Computed values

HSE06+rVV10 on r²SCAN+rVV10 geometries gives Sr/1T-PtSe2 monolayer with one upper-face Se monovacancy (one Sr atom, no substrate) (remark: the same calculation in r2SCAN+rVV10 missed its lab check) a binding energy at the most stable site, relative to the free atom (positive = bound) of 4.44 eV, an energy of the transition state for crossing the sheet, with the free atom as zero of -1.47 eV, an energy at the most stable site relative to an adatom on the pristine sheet of -1.78 eV and a ΔE_TS for passing through the sheet (ref. adatom on pristine sheet) of 1.19 eV.

RPBE on rescaled r²SCAN geometries gives the N_Ni–N_Ni pair (both N atoms off-center) in NiSi [Pnma] (MnP type structure, 96-site supercell, 3.08 Å apart, on lattice sites 3.34 Å apart, sharing 1 host neighbour, each N beside 3 Si and 1 Ni) (remark: not checked against measurements; may include binding to the vacancy beside N; the interaction reaches far, so further shells and periodic images may matter) a pair binding energy (positive when binding is favorable) of -0.330 eV.

RPBE on rescaled r²SCAN geometries gives the Mn-Si pair (Mn on Cu's site and Si on Cu's site) in Cu [Fm-3m] (108-site supercell, 2.60 Å apart, on lattice sites 2.53 Å apart, sharing 4 host neighbours) (remark: the same calculation in r2SCAN missed its lab check on indium's pairs in Cu and Ag) a pair binding energy (positive when binding is favorable) of 0.042 eV.

HSE06+rVV10 on r²SCAN+rVV10 geometries predicts that one Nb atom on free-standing monolayer 1H-WS2 with O in place of one S of the upper face (remark: the same calculation in r2SCAN+rVV10 missed its lab check; a lower state that displaces an atom of the sheet isn't counted) has a binding energy at the most stable site, relative to the free atom (positive = bound) of 2.66 eV and an energy at the most stable site relative to an adatom on the pristine sheet of -0.56 eV.

RPBE on rescaled r²SCAN geometries predicts that the Mn-O pair (Mn on Al's site and interstitial O) in Al [Fm-3m] (108-site supercell) (remark: not checked against measurements; may not be converged with the k-mesh) has an E_bind for the most energetically favourable geometry found (positive if bound) of 0.026 eV.

DFT-r2SCAN predicts that the Al-Cl pair (Al on Mo's site and Cl on Mo's site) in Mo [Im-3m] (108-site supercell) (remark: this method missed its lab check on indium's pairs in Cu and Ag; may not be converged with the k-mesh) has an E_bind for the most energetically favourable geometry found (positive if bound) of 0.027 eV.

PBEsol on rescaled r²SCAN geometries predicts that the Cu-Cl pair (Cu on Ru's site and Cl off-centre on a vacant Ru site) in Ru [P63/mmc] (96-site supercell) (remark: the same calculation in r2SCAN missed its lab check on indium's pairs in Cu and Ag; may include binding to the vacancy beside Cl) has an E_bind for the most energetically favourable geometry found (positive if bound) of 0.382 eV.

r²SCAN+rVV10 gives one Y atom on free-standing pristine monolayer 1T-SnS2 (remark: this method missed its lab check; may not be converged; a lower state that displaces an atom of the sheet isn't counted) a binding energy at the most stable site, relative to the free atom (positive = bound) of 5.90 eV and a lowest-energy-site energy with respect to bulk yttrium of -1.57 eV.

rev-vdW-DF2 on r²SCAN+rVV10 geometries gives Ca adatom on freestanding h-BN (monolayer) with a four-atom pore, made by removing one N and its three neighbours, with each of the 6 rim atoms capped by a single H (remark: the same calculation in r2SCAN+rVV10 missed its lab check) a binding energy at the most stable site, relative to the free atom (positive = bound) of 0.29 eV, an energy of the transition state for crossing the sheet, with the free atom as zero of 0.93 eV, an energy at the most stable site relative to an adatom on the pristine sheet of -0.08 eV and a ΔE_TS for passing through the sheet (ref. adatom on pristine sheet) of 1.14 eV.

HSE06-D3(BJ) on r²SCAN+rVV10 geometries gives an isolated Cl atom on unsupported monolayer WSe2 (1H phase) with one upper-surface Se vacancy (remark: barely checked against measurements) an adsorption energy at the most favorable site (isolated-atom reference, positive if exothermic) of 3.28 eV, a deepest-site energy with respect to half a Cl2 molecule of -1.96 eV and an energy relative to an adatom on the pristine sheet, at its deepest site of -2.34 eV.

r²SCAN+rVV10 gives one Ga atom on substrate-free monolayer 1H-WSe2 with an isolated O_Se point defect in the top Se sublayer (remark: this method missed its lab check) a binding energy at the most stable site, relative to the free atom (positive = bound) of 1.36 eV, an energy of the transition state for crossing the sheet, with the free atom as zero of 2.49 eV, a lowest-energy-site energy with respect to bulk gallium of 1.67 eV, an energy of the penetration transition state referenced to bulk Ga of 5.52 eV, an energy at the most stable site relative to an adatom on the pristine sheet of -0.43 eV and a ΔE_TS for passing through the sheet (ref. adatom on pristine sheet) of 3.41 eV.

HSE06-D3(BJ) on r²SCAN+rVV10 geometries predicts that one Cl atom on free-standing graphene with a single C vacancy whose 3 rim atoms are replaced by N (remark: barely checked against measurements) has an adsorption energy at the most favorable site (isolated-atom reference, positive if exothermic) of 1.33 eV, a deepest-site energy with respect to half a Cl2 molecule of -0.02 eV and an energy relative to an adatom on the pristine sheet, at its deepest site of -0.65 eV.